Computed values

1. ordered Ga0.75Al0.25As0.5P0.5(010) surface [Cm, #8], 9.8 Å film: r²SCAN CBM depth below vacuum 4.29 eV
2. LiSbBr4 [R-3m, #166], neutral Sb-on-Li antisite defect (SbLi), 24-atom cell: PBEsol+D3(BJ) calculated energy of the lowest unoccupied state relative to the highest occupied state 0.000 eV
3. Ti6Si6C11As [Cm, #8], close pair: HSE06+D3(BJ) calculated widest band gap in the vicinity of the Fermi level 1.057 eV, calculated energy of the lowest unoccupied state relative to the highest occupied state 0.138 eV
4. SnSi11 [Cm, #8], neutral Sn-on-Si antisite defect (SnSi) (site 7 of 11), 36-atom cell: GGA-PBE calculated energy of the lowest unoccupied state relative to the highest occupied state 0.079 eV
5. ordered Hf0.5Ti0.5N [Pmmn, #59]: GGA-PBE a-axis length 3.130 angstrom, b 4.420 angstrom, c lattice constant 6.235 angstrom, volumetric mass density 9.794 g/cc, mean nearest-neighbour (NN) spacing 2.171 angstrom, shortest interatomic distance 2.138 angstrom
6. ordered In0.5Al0.5P0.5Sb0.5(11-20) surface [P3m1, #156], 8.5 Å film: PBE+D3(BJ) (remark: doubtful: it includes the strain energy of another functional's geometry) E_surf 0.42 J/m2
7. ordered Cd0.4Zn0.6S0.8Se0.2 [Cm, #8], neutral vacancy on the S sublattice (VS) (site 1 of 4), 30-atom cell: HSE06@PBE calculated widest band gap in the vicinity of the Fermi level 1.427 eV, calculated energy of the lowest unoccupied state relative to the highest occupied state 1.427 eV
8. VCl3 [R-3, #148], free-standing 2D crystal, 2 layers: PBE+D3(BJ) cleavage energy E_cl 0.24 J/m2
9. ordered AlP0.75As0.25 [Amm2, #38], Pb-on-Al substitution (PbAl) (next to 2 As and 2 P), 25% Pb: LDA a-axis length 3.928 angstrom, b 8.280 angstrom, c lattice constant 11.07 angstrom, mean dopant-site bond length (CN = 4) 2.664 angstrom, atomic volume change ΔΩ/Ω_0 8.593 %
10. NbWGe2Si2 [C2/m]: r²SCAN enthalpy of formation -0.21 eV per atom
11. ordered AlSe0.5S0.5 [P6_3mc, #186], free-standing 2D crystal, 3 layers: LDA (remark: doubtful) CBM depth below vacuum 4.22 eV
12. Ga2AlSb3(100) surface [Imm2, #44], 8.8 Å film: HSE06@PBE calculated band-gap energy 1.24 eV